crystal, space group, theory, remark, energy of formation [eV/atom], measured
FeWSn2, P21, DFT (PBE), -, 0.4, -
VMo3Se8, "Imm2, #44", r2SCAN+rVV10, -, -0.8, -
HfZrGe2O8, "I-4, #82", r2SCAN meta-GGA, doubtful: it includes the strain energy of another functional's geometry, -2.9, -
HfNbCN, "R3m, #160", DFT (PBEsol), -, -1.2, -
In2Ga2P3Sb, "P3m1, #156", PET-OMat-S (machine-learned potential), doubtful: it includes the strain energy of another functional's geometry, -0.2, -
hexagonal K3Bi, "P63/mmc, #194", r2SCAN meta-GGA, -, -0.5, "formation enthalpy = -226.5 kJ/mol, or -0.5869 eV/atom"
In2Ga5P2Sb5, Cm, DFT (PBEsol), -, -0.1, -
LaScSi2O7, "C2, #5", DFT (PBE), doubtful: it includes the strain energy of another functional's geometry, -3.1, -